Calculated properties

| formula | space group | system | method | magnetic moment [μB/atom] |
|---|---|---|---|---|
| zirconium manganese oxide ZrMnO4 | P21/c | pressurized to 3 GPa | r²SCAN | 0.00 |